Simulation summary

HfZrTiN₃ (space group #156), neutral boron interstitial, 24-atom cell, from the pure elements
functional: LDA
defect formation energy: 5.70 eV

MnP-type PdGe (space group Pnma), (001) surface, 9.5 Å film
functional: PBE
E_vac − E_F: 4.56 eV

TiSiO4 (space group C2)
functional: PBEsol0
calculated max. energy gap near E_F: 5.958 eV
calculated E_LUMO − E_HOMO: 5.958 eV

GaBSb₂ (space group #156)
functional: optB88-vdW
density of states within about 0.2 eV of the Fermi energy: 0.090 states/eV per atom

InAlP2 (space group R3m), (11-20) surface, 9.9 Å film
functional: r²SCAN+rVV10
remark: doubtful: it includes the strain energy of another functional's geometry
specific surface energy: 0.92 J/m^2

Sb₆SSe₄Te₄ (space group #8), 2D sheet, 2 layers
functional: LDA
remark: doubtful
VBM depth below vacuum: 5.49 eV

NiAs-type CrSb (101̄0) (space group #194), 6.8 Å film
functional: LDA
density of states within about 0.2 eV of the Fermi energy: 0.545 states/eV per atom
spin polarization P close to the Fermi level: 54.84 %
largest single-site spin moment (m_max): 3.356 μB

InGaB₂N₄ (space group #82), neutral boron vacancy (site 2 of 2), 32-atom cell, from the pure elements
functional: SevenNet-0 (machine-learned potential)
defect formation energy: 6.77 eV

w-BN (101̄0), 8.8 Å film
functional: PET-OMat-S (machine-learned potential)
specific surface energy: 2.05 J/m^2

Pt₃Se₂Te₄ (space group #8), bismuth at the tellurium position (site 1 of 4), 12.5% Bi
functional: PBE
density of states within about 0.4 eV of the Fermi energy: 0.322 states/eV per atom

Rb₂Sn₂O₃ (space group #166)
functional: r²SCAN
ΔE_f: -1.58 eV atom⁻¹

IrCo2 (space group P-3m1), neutral Co vacancy, 27-atom cell
functional: PBEsol
remark: not the ground state
density of states within about 0.4 eV of the Fermi energy: 1.365 states/eV per atom
spin polarization P close to the Fermi level: -26.46 %
total spin magnetic moment of the cell: 28.84 μB
largest single-site spin moment (m_max): 1.704 μB

HfZr₂TaS₈, yttrium at the zirconium position (site 1 of 2) in a sheet, 1 in 4
functional: r²SCAN
density of states within about 0.4 eV of the Fermi energy: 0.198 states/eV per atom

PdNiSi2 (space group P21), (100) surface, 13.4 Å film
functional: PBEsol
specific surface energy: 1.08 J/m^2

Ga₂AlAs₃ (space group #8)
functional: HSE06@PBE
calculated max. energy gap near E_F: 1.864 eV
calculated E_LUMO − E_HOMO: 1.864 eV

V₅Si₃ (space group #193), neutral vanadium vacancy (15-fold site), 32-atom cell, V-rich
functional: PBE
defect formation energy: 2.39 eV

MgZn3O4 (space group Amm2), (010) surface, 7.9 Å film
functional: PBE
EA: 5.80 eV

TiO2 (space group P42/nmc)
functional: HSEsol
calculated band gap: 3.86 eV
lab value: TiO2 (anatase, I41/amd): band gap = 3.3 eV (298 K, stated as direct)

L21 MnAu₂Al (110), 9.0 Å film
functional: PBE
specific surface energy: 0.97 J/m^2

Zn4TeSe3 (space group P-43m), P substituting for Te, 1 in 4
functional: SevenNet-l3i5 (machine-learned potential)
ΔE_sub: 0.68 eV

β-Ge₃N₄ (space group #176), neutral germanium self-interstitial, 28-atom cell
functional: PBEsol
remark: doubtful: the moment doesn't fit the electron count, so bands are partly filled on this k-mesh
total spin magnetic moment of the cell: 0.696 μB
largest single-site spin moment (m_max): 0.128 μB

HfTaNb₂C₄ (space group #65), oxygen at the carbon position (next to 2 Hf, 2 Nb and 2 Ta), 25% O
functional: PBE
density of states within about 0.4 eV of the Fermi energy: 0.304 states/eV per atom

fluorite-type PtAl₂ (110), 16.8 Å film
functional: PBE
⟨d_NN⟩: 2.548 Å
extent of the slab's atomic coordinates along the surface normal: 14.59 Å
shortest nearest-neighbor distance: 2.522 Å

zinc-blende AlAs (110), 6.1 Å film
functional: PBE
EA: 5.02 eV
lab value: AlAs (zincblende, F-43m): electron affinity = 3.5 eV (298 K)